{"formula": "Zr7Sn", "sg": "P4/mmm, tetragonal", "xc": "PBEsol", "line resistivity at 8 nm linewidth and 300 K (square cross-section) [micro-ohm cm]": 93.6}
{"formula": "HfCuSn", "sg": "P6_3mc, hexagonal", "xc": "PBEsol", "line resistivity at 8 nm linewidth and 300 K (square cross-section) [micro-ohm cm]": 25.6}
{"formula": "HoZn", "sg": "Pm-3m", "xc": "PBEsol", "line resistivity at 8 nm linewidth and 300 K (square cross-section) [micro-ohm cm]": 85.4}
{"formula": "TiP (titanium monophosphide)", "sg": "P6_3/mmc, hexagonal", "xc": "PBEsol", "line resistivity at 8 nm linewidth and 300 K (square cross-section) [micro-ohm cm]": 42.7, "ρph(300 K) × density [μΩ cm g/cm³]": 99.0}
{"formula": "Li2NiGa", "sg": "F-43m, cubic", "xc": "PBEsol", "line resistivity at 8 nm linewidth and 300 K (square cross-section) [micro-ohm cm]": 18.6}
{"formula": "Li2PdIn", "sg": "F-43m, cubic", "xc": "PBEsol", "line resistivity at 8 nm linewidth and 300 K (square cross-section) [micro-ohm cm]": 20.0}
{"formula": "ThCl2 (thorium dichloride)", "sg": "P-3m1, trigonal", "xc": "PBEsol", "line resistivity at 8 nm linewidth and 300 K (square cross-section) [micro-ohm cm]": 26.5}
{"formula": "Zr2PI2", "sg": "P-3m1, trigonal", "xc": "PBEsol", "line resistivity at 8 nm linewidth and 300 K (square cross-section) [micro-ohm cm]": 39.6}
{"formula": "BaCo2In6Ga3", "sg": "P6/mmm, hexagonal", "xc": "PBEsol", "line resistivity at 8 nm linewidth and 300 K (square cross-section) [micro-ohm cm]": 42.9}
{"formula": "YCo2B2", "sg": "I4/mmm, tetragonal", "xc": "PBEsol", "line resistivity at 8 nm linewidth and 300 K (square cross-section) [micro-ohm cm]": 18.3}
{"formula": "YNi2Al3", "sg": "P6/mmm", "xc": "PBEsol", "line resistivity at 8 nm linewidth and 300 K (square cross-section) [micro-ohm cm]": 22.3}
{"formula": "PdZnBi", "sg": "F-43m, cubic", "xc": "PBEsol", "line resistivity at 8 nm linewidth and 300 K (square cross-section) [micro-ohm cm]": 25.2}
{"formula": "Mg2Ti4C3O3", "sg": "P-3m1, trigonal", "xc": "PBEsol", "line resistivity at 8 nm linewidth and 300 K (square cross-section) [micro-ohm cm]": 28.2}
{"formula": "ZrGe", "sg": "Pnma", "xc": "PBEsol", "line resistivity at 8 nm linewidth and 300 K (square cross-section) [micro-ohm cm]": 65.9}
{"formula": "Th2NiC2", "sg": "I4/mmm, tetragonal", "xc": "PBEsol", "line resistivity at 8 nm linewidth and 300 K (square cross-section) [micro-ohm cm]": 45.8}
{"formula": "HfZrAu", "sg": "I4mm, tetragonal", "xc": "PBEsol", "line resistivity at 8 nm linewidth and 300 K (square cross-section) [micro-ohm cm]": 50.5}
{"formula": "ThPt2", "sg": "I4/mmm", "xc": "PBEsol", "line resistivity at 8 nm linewidth and 300 K (square cross-section) [micro-ohm cm]": 18.5}
{"formula": "Pd4Be3", "sg": "P4/mmm, tetragonal", "xc": "PBEsol", "line resistivity at 8 nm linewidth and 300 K (square cross-section) [micro-ohm cm]": 20.9}
{"formula": "D023-ZrGa3", "sg": "I4/mmm, tetragonal", "xc": "PBEsol", "line resistivity at 8 nm linewidth and 300 K (square cross-section) [micro-ohm cm]": 26.8}
{"formula": "Hf2WTc2Os", "sg": "P4/mmm, tetragonal", "xc": "PBEsol", "line resistivity at 8 nm linewidth and 300 K (square cross-section) [micro-ohm cm]": 24.2}
{"formula": "NbGa2Al", "sg": "I-4m2, tetragonal", "xc": "PBEsol", "line resistivity at 8 nm linewidth and 300 K (square cross-section) [micro-ohm cm]": 64.7}
{"formula": "TiBH", "sg": "R-3m, rhombohedral", "xc": "PBEsol", "line resistivity at 8 nm linewidth and 300 K (square cross-section) [micro-ohm cm]": 28.4}
{"formula": "Sc2TcPt", "sg": "Fm-3m, cubic", "xc": "PBEsol", "line resistivity at 8 nm linewidth and 300 K (square cross-section) [micro-ohm cm]": 14.0}
{"formula": "Cs2PtHgCd", "sg": "Immm, orthorhombic", "xc": "PBEsol", "line resistivity at 8 nm linewidth and 300 K (square cross-section) [micro-ohm cm]": 29.2}